Simulation summary

Compound  Symmetry  Method  Remark  Total magnetic moment per atom [μB per atom]
CaCeP2  I41/amd  r2SCAN meta-GGA  -  0.00
As3B21BeSi3  P1  r2SCAN+rVV10  -  0.00
β-antimony(III) bromide  -  r2SCAN+rVV10  -  0.00
Y5Co2Bi  I4/mcm  DFT (PBEsol)  -  0.00
Ag2NiO3  Cm  r2SCAN meta-GGA  -  0.00
CaF18NOP3  P1  r2SCAN+rVV10  -  0.00
chromous fluoride  Pbca  r2SCAN+U  -  1.33
AuLiMgPtSb2  Pmm2  r2SCAN+rVV10  -  0.00
Bi2InO6  P42/mnm  r2SCAN meta-GGA  -  0.00
PtSe  P42/mbc  HSE06 hybrid DFT  -  0.00
AsCs2O6SbSr2  P21  r2SCAN meta-GGA  -  0.00
AgInTe3Zn  Cm  r2SCAN+rVV10  -  0.00
CoNi2Cu  R-3m  r2SCAN meta-GGA  the magnetic order is undecided  0.80
Na3LiPd2H12  P-4m2  r2SCAN+rVV10  -  0.00
palladium triphosphide  Im-3  r2SCAN meta-GGA  -  0.00
LaOSb2  Pmn21  r2SCAN meta-GGA  -  0.00
RbBa3O2  Cmcm  r2SCAN meta-GGA  -  0.00
Ba2BiGaO6  Fm-3m  r2SCAN meta-GGA  -  0.00
Ca5GeSnTe3  Amm2  r2SCAN meta-GGA  -  0.00
ThSiO4  I41/amd  r2SCAN meta-GGA  -  0.00
AgAu3I4  C2  HSEsol  -  0.00
NdS2Tl  R-3m  r2SCAN+rVV10  4f moments left out  0.00
2H-BaNiO3  P63/mmc  r2SCAN meta-GGA  -  0.00
Ba8InO24Sb6Tl  I-4m2  r2SCAN+rVV10  -  0.00
GaGe4Os2Re  P-4n2  r2SCAN meta-GGA  -  0.00
Ag2Te3  R-3m  r2SCAN+rVV10  -  0.00
2H-NbTe2  P63/mmc  r2SCAN+rVV10  the magnetic order is undecided  0.00
KBa3O2  Cmcm  r2SCAN meta-GGA  the magnetic order is undecided  0.07
Fe15Si7Ti6  R-3  r2SCAN meta-GGA  the magnetic order is undecided  0.14
AsSSbSe2  P21/c  r2SCAN+rVV10  -  0.00
C3MoTi3  Cmcm  r2SCAN+rVV10  -  0.00
Ga3GeNi2  Pnma  r2SCAN meta-GGA  -  0.00